At the transition-state theory on rev-vdW-DF2//r²SCAN+rVV10 (no better than guessing on published processes) level, the initial uptake of Mo(CO)6 after the inhibitor (dimethylamino)trimethylsilane (100 Pa; a layer with a one-molecule gap in each cell wherever it stays) on bare Mo(110) versus amorphous Si₃N₄ with surface densities of 4.3 nm⁻² NH₂ and 4.3 nm⁻² NH (at 10 Pa precursor) (remark: this method missed its lab check on sticking probabilities; first steps on ideal surfaces, not a film's selectivity; one patch of a glass that a learned potential made; the slab has a lower form; this approach missed its lab check on selectivity; uptake on Mo(110) may be too high) shows a log10 of the uptake rate on Mo(110) over that on Si3N4 (150 °C) of 13.2, a log10 of the uptake rate on Mo(110) over that on Si3N4 (250 °C) of 11.5 and a log10 of the uptake rate on Mo(110) over that on Si3N4 (350 °C) of 10.3.